{"formula": "Na₂SrSbH", "sg": "P4/mmm", "xc": "vdW-DF2", "volume [Å³/atom]": 25.1}
{"formula": "lithium tetraselenophosphate", "sg": "Pmn2₁", "case": "at a pressure of 1.5 GPa", "xc": "DFT-PBEsol", "volume [Å³/atom]": 21.5}
{"formula": "TlGeP", "sg": "P3m1", "xc": "PET-MAD-S 1.6 (machine-learned potential)", "volume [Å³/atom]": 26.2}
{"formula": "BaAg₂Se₂", "sg": "I4/mmm", "xc": "DFT-r2SCAN", "volume [Å³/atom]": 25.1}
{"formula": "Ti₅Pt", "sg": "Cmmm", "xc": "DFT-PBEsol", "volume [Å³/atom]": 15.9}
{"formula": "ScGe₂TaO₈", "sg": "I4̄m2", "xc": "vdW-DF-cx", "volume [Å³/atom]": 11.4}
{"formula": "Pb2ZnSnSe4", "sg": "P2/m", "xc": "DFT-HSE06", "volume [Å³/atom]": 26.1}
{"formula": "CuSiSO₂", "sg": "Pmc2₁", "xc": "HSE06+D3(BJ)", "remark": "doubtful", "volume [Å³/atom]": 13.8}
{"formula": "MgCd2ZnO4", "sg": "R3m", "xc": "PET-OMat-S (machine-learned potential)", "volume [Å³/atom]": 14.6}
{"formula": "ZnInAlSe2S2", "sg": "C2", "xc": "DFT-PBEsol", "volume [Å³/atom]": 23.6}
{"formula": "Ga₄PBiSb₂", "sg": "Pmm2", "xc": "DFT (LDA)", "volume [Å³/atom]": 26.2}
{"formula": "CaSn₂Se₃", "sg": "Immm", "xc": "DFT (LDA)", "volume [Å³/atom]": 25.6}
{"formula": "MgAuAl", "sg": "F-43m", "xc": "DFT-HSE06", "volume [Å³/atom]": 20.0}
{"formula": "Y₂SeO₅", "sg": "Aem2", "xc": "r²SCAN+rVV10", "volume [Å³/atom]": 14.2}
{"formula": "diniobium nitride", "sg": "R3̄m", "xc": "DFT-PBEsol", "volume [Å³/atom]": 13.4}
{"formula": "ordered SnS₀.₂₅Se₀.₇₅", "sg": "R3̄m", "xc": "DFT-PBEsol", "volume [Å³/atom]": 25.6}
{"formula": "GdAgO", "sg": "P4/nmm", "xc": "DFT-HSE06", "volume [Å³/atom]": 19.4}
{"formula": "VHfNbC3", "sg": "P-3m1", "xc": "PET-OMAD-S (machine-learned potential)", "volume [Å³/atom]": 10.6}
{"formula": "CdRh2", "sg": "Fd-3m", "xc": "HSEsol", "volume [Å³/atom]": 15.6}
{"formula": "K₂InF₅", "sg": "P4/mmm", "xc": "DFT-r2SCAN", "volume [Å³/atom]": 19.4}
{"formula": "Cd₄BeTe₅", "sg": "Imm2", "xc": "PET-MAD-S 1.6 (machine-learned potential)", "volume [Å³/atom]": 32.3}
{"formula": "Ba₂Bi₂O₂S₃", "sg": "C2/m", "case": "-0.75% isotropic strain within the (100) plane", "xc": "DFT-PBEsol", "volume [Å³/atom]": 23.8}
{"formula": "Cd2Hg3STe4", "sg": "Cm", "xc": "Stillinger-Weber (force field)", "volume [Å³/atom]": 31.8}
{"formula": "ordered GeS₀.₂₅Se₀.₂₅Te₀.₅", "sg": "R3m", "xc": "rev-vdW-DF2", "volume [Å³/atom]": 28.9}